Compound  Case  Theory  Remark  ¹⁷O C_Q [MHz]
amorphous InGaZnO4 (cooled at 270 K/ps)  O atom (bonded to 1 Ga and 2 Zn; 3.57 Å from the defect) at an O vacancy (charge 0; the missing O was bonded to 2 In and 1 Zn; nearest metals Zn at 1.7 Å, In at 1.9 Å, In at 2.4 Å, Zn at 2.9 Å and Zn at 3.1 Å)  LAK on r²SCAN geometries  such values missed their lab check; a learned potential made the glass  4.83